First-principles data

formula & space group & system & theory & remark & result \\
\hline
α-cristobalite SiO2(101) with 4.9 single silanols per nm² & - & O atom (in a molecule with no bond to the surface; bonded to S) of intact adsorbed MeSO3H, coverage 0.61 per nm² & r2SCAN+rVV10 & - & length of the O–S bond 1.42 Å; height z (z = 0 at the top heavy atom of the adsorbate-free surface) 3.5 Å \\
an isolated pair of neutral Cu and Ir atoms & - & lowest electronic state found, relative to the separate atoms & scalar-relativistic r2SCAN & not checked against measurements; lacks spin-orbit coupling, which matters here & pair interaction energy at an interatomic distance of 1 Å 155.5 eV; pair interaction energy at an interatomic distance of 1.1 Å 94.93 eV; pair interaction energy at an interatomic distance of 1.2 Å 58.06 eV; pair interaction energy at an interatomic distance of 1.3 Å 35.38 eV; pair interaction energy at an interatomic distance of 1.4 Å 21.31 eV; pair interaction energy at an interatomic distance of 1.5 Å 12.50 eV \\
BiPtTe & P213 & r2SCAN structure & r2SCAN + SOC + Boltzmann transport with a constant mean free path & not checked against measurements; without dispersion, so weakly bound layers or chains may lie too far apart & relative resistivity change in a transverse magnetic field (orbital effect, averaged over three axes, B times mean free path of 100 T nm) 1.9 %; relative resistivity change in a transverse magnetic field (orbital effect, averaged over three axes, B times mean free path of 1000 T nm) 53 %; longitudinal orbital MR (three-axis average, field × mean free path = 100 T nm) 0.82 %; longitudinal orbital MR (three-axis average, field × mean free path = 1000 T nm) 20 % \\
O dangling bond (backed by one Si) near the interface of SiO2 on the polar faces of 4H-SiC & - & 3.3 Å into the amorphous SiO2 from interface 1, the Si face, (0001), of 4H-SiC against SiO2, total charge 0, reaction: O-H → bare O + H in a nearby bond & r2SCAN + transition-state theory with a kT/h prefactor & one path at one site in one model; the bonds that change differ from those named; not checked against measurements & order of magnitude, log10(k/s⁻¹), of the forward rate with zero-point vibrational energy correction at 125 °C -18.0; order of magnitude, log10(k/s⁻¹), of the forward rate with zero-point vibrational energy correction at 400 °C -5.1; log10 k_r (s⁻¹, ZPE-corrected, T = 125 °C) 2.9; log10 k_r (s⁻¹, ZPE-corrected, T = 400 °C) 7.2 \\
a free-standing (110) film of 2 cation layers cut from tetragonal (P42/nmc) HfO2 & - & indexed on a 3.6 × 3.6 × 5.2 Å cell, bare, held to its symmetry & PBEsol on r2SCAN+rVV10 geometries & not checked against measurements; keeps its phase only while its symmetry is held & E_surf (mean of both faces) 2.77 J m⁻²; E − E(bulk monoclinic P21/c) 2378.4 meV per cation; absolute vacuum-level difference between the two surfaces 0.00 eV \\
otherwise H-terminated Si(001)-(2×1) & - & reaction GaCl3(g) → GaCl2* + Cl* (dissociative adsorption; GaCl2 goes to the Ge atom and Cl to the Si atom) at the two atoms of one dimer (bare Si and bare Ge), 2.36 nm² supercell & rev-vdW-DF2//r2SCAN+rVV10 & not checked against measurements & reaction energy ΔE, separated reactants → product -2.39 eV \\
amorphous mixed oxide of indium, gallium and zinc in the atomic proportions 1:1:4 & - & In atom (bonded to 5 O at 2.06 to 2.18 Å), pristine structure from quench run 1 & r2SCAN meta-GGA & such values missed their lab check, which had only other elements; a learned potential made the glass & QCC C_Q for In-115 88 MHz; electric field gradient asymmetry parameter 0.73 \\
amorphous Al2O3 with 7.2 OH per nm² & - & reaction O-H* + MoF6 → O-MoF5* + HF at a full inhibitor layer of butylphosphonic acid (bound by BuPO3H2 + OH* → PC4H10O3* + H2O; 5.4 per nm²), 1.11 nm² cell, gas at 10 Pa & transition-state theory on rev-vdW-DF2//r2SCAN+rVV10 & not checked against measurements; from a constrained structure, not a true saddle; one patch of a glass that a learned potential made; the final products' energy is unknown; the reference layer relaxed to a lower form; the slab has a lower form; with estimated vibrations & log₁₀ of the net reaction rate per surface site (s⁻¹) at 250 °C, side reactions ignored -51.1; log₁₀ of the net reaction rate per surface site (s⁻¹) at 400 °C, side reactions ignored -40.0; log₁₀ of the net reaction rate per surface site (s⁻¹) at 550 °C, side reactions ignored -32.9 \\
bare Pd(111) & - & etch step HBr(g) → Br (on 3 Pd) + H (on 3 Pd) (HBr breaking its H-Br bond), 1.05 nm² cell & r2SCAN+rVV10 & not checked against measurements; r2SCAN+rVV10's magnetism here may be an artefact & ΔE_rxn (separated reactants → product) -2.14 eV \\
hydroxylated rutile SnO2(110), with 4.7 terminal OH and 4.7 bridging OH per nm² & - & reaction O-H* + SiMe3(NMe2) → O-SiMe3* + HNMe2 (SiMe3(NMe2) = (dimethylamino)trimethylsilane), surface cell area 1.29 nm² & r2SCAN+rVV10 & sensitive to the slab's thickness & d_Si-O (new bond, product state) 1.70 Å \\
gaseous Ta(OEt)2⁻ & - & triplet, anion of: diethoxotantalum & ωB97M-V//ωB97X-D3(BJ) & the singlet is spin-contaminated, so the true gap is probably about twice this; a ground state's spin is unsure & electronic energy difference (singlet minus triplet) 0.32 eV \\
aluminium nitride (AlN) & - & Pb_Al defect, q = -1 & HSE06 (partly with r2SCAN force constants) + T-matrix & not checked against measurements; the defect's scattering is probably a little low; a weak resonance can come from the cell's size & resonant frequency of phonon–defect scattering 2.2 THz \\
the aqueous oxidation of the Ge-H bond of GeH(SiH3)F-H (a cluster model of SiGe) by H2O2 & - & 3 further explicit waters, etchant at 1 mol/L, multistep oxidation & ωB97M-V/C-PCM//B3LYP-D4 & this method missed its lab check; the change with temperature is unreliable; probably too high, as this functional overestimates saddles with a long O-O bond; ωB97M-V's barriers for Ge and SiGe are far above those from measured etch rates & per-bond log10 TST rate (rate in s⁻¹) for 1 M etchant at T = 80 °C -9.5 \\
amorphous In-Ga-Zn oxide (In:Ga:Zn = 1:3:2) & - & O atom (bonded to 1 In, 1 Ga and 1 Zn; 3.52 Å from the defect) at interstitial H (charge -1; as a hydroxyl; nearest metals Ga at 2.4 Å, Ga at 2.5 Å, Zn at 2.6 Å, Zn at 2.7 Å and In at 2.8 Å) & LAK on r2SCAN geometries & such values missed their lab check; a learned potential made the glass; metals trap two of the electrons, and in HSE06 such forms are almost never as stable as charge +1 & ¹⁷O C_Q 3.86 MHz \\
Si36F8O68 model of FSG (SiOF) containing 7 atom % F & - & one H2 molecule & rev-vdW-DF2 on r2SCAN+rVV10 geometries & not checked against measurements; the glass is a bond-switching model & overall permeation barrier along the optimal minimum-energy path (MEP) through the glass, referenced to the isolated gas species (5-cell median) 0.22 eV; overall diffusion barrier along the optimal minimum-energy path (MEP) through the glass, referenced to the lowest-energy site (5-cell median) 0.36 eV \\
Sn-substituted anatase TiO2 (1 Sn on Ti sites per 8 formula units) & - & space group P-42m, zero stress, ideal anatase axes with a ≤ b & PBEsol on r2SCAN+rVV10 geometries & not checked against measurements & a-axis Born effective charge averaged over the Ti atoms 6.35 e; site-averaged b-axis Born effective charge of titanium 6.35 e; average Born effective charge of Ti along the c axis 5.52 e; a-axis Born effective charge averaged over the Sn atoms 4.75 e; site-averaged b-axis Born effective charge of tin 4.75 e; average Born effective charge of Sn along the c axis 4.82 e \\
amorphous mixed oxide of indium, gallium and zinc in the atomic proportions 2:1:2 & - & In atom (bonded to 5 O at 2.06 to 2.34 Å), pristine structure from quench run 4 & r2SCAN with semicore states & such values missed their lab check, which had only other elements; a learned potential made the glass & QCC C_Q for In-115 -215 MHz \\
YNiAl2 & Cmcm & r²SCAN meta-GGA geometry, axes labelled b, c, a from longest to shortest & LAK + Boltzmann transport with a constant mean free path & not checked against measurements & relative resistivity change in a transverse magnetic field (orbital effect, averaged over three axes, B times mean free path of 100 T nm) 0.79 %; relative resistivity change in a transverse magnetic field (orbital effect, averaged over three axes, B times mean free path of 1000 T nm) 22 %; longitudinal orbital MR (three-axis average, field × mean free path = 100 T nm) 0.25 %; longitudinal orbital MR (three-axis average, field × mean free path = 1000 T nm) 6.7 % \\
cobalt disilicide (CoSi2) & Fm-3m & isolated [110] nanowire with a diameter of 0.46 nm, made, periodic Co2Si3 cell of 5 atoms, current parallel to the wire, at 300 K & r2SCAN meta-GGA & not checked against measurements; magnetic here, unlike the bulk, perhaps spuriously; functionals differ widely on its moments; a lower magnetic state may have been missed & ballistic conductance G_b 3.09 G₀; Sharvin conductance per unit cross section G_Sh/A 1.44 ×10¹⁵ S/m²; per-area ballistic conductance ratio (G/A)/(G/A)_bulk 1.80; relative conductivity σ/σ_bulk (constant-τ approximation, same τ for both) 1.56; majority-spin ballistic conductance fraction G_maj/(G_maj + G_min) 40 % \\
non-crystalline Ta2O5 with 4.7 surface OH groups per square nanometer & - & reaction [C4H9S]* + Ru(tmm)(CO)3 → [C4H9S]Ru(tmm)(CO)2* + CO (Ru(tmm)(CO)3 = tricarbonyl(trimethylenemethane)ruthenium) at a full inhibitor layer of butanethiol (bound by BuSH + OH* → C4H9S* + H2O; 3.1 per nm²), surface cell area 1.27 nm² & r2SCAN+rVV10 & not checked against measurements; one patch of a glass that a learned potential made; the slab has a lower form & ΔE_rxn (separated reactants → adsorbed products) 0.80 eV; overall energy change of reaction from isolated reactants to isolated products 0.94 eV \\
antipolar orthorhombic (Pbca) Hf0.5Zr0.5O2 with C on 12.5% of the cation sites & - & stress-free, one quasi-random Hf14Zr14C4O64 cell & HSE06 on r2SCAN+rVV10 geometries & not checked against measurements & calculated energy band gap (counting any defect levels) 4.78 eV \\
the gas-phase ligand exchange SiH2I2 + SiH3N(CH3)2 → SiHI2N(CH3)2 + SiH4 & - & - & ωB97M-V//ωB97X-D3(BJ) & not checked against measurements; part of the path wasn't followed, so the barrier may be higher & enthalpy of the singlet transition state relative to the separated reactants at 298 K 70.0 kJ mol⁻¹ \\
gas-phase dissociation Hf(NMe2)3(OEt) → Hf(NMe2)2(OEt) + NMe2 & - & - & B2GP-PLYP-D3(BJ)//ωB97X-D3(BJ) & not checked against measurements & D_0 4.15 eV \\
wurtzite AlN with La on 8.33% of the cation sites, with the dopants filling adjacent basal planes in turn & - & stress-free, Al44La4N48 cell & DFT (PBEsol) & not checked against measurements & a-axis length 3.177 Å; unit-cell parameter c 5.105 Å \\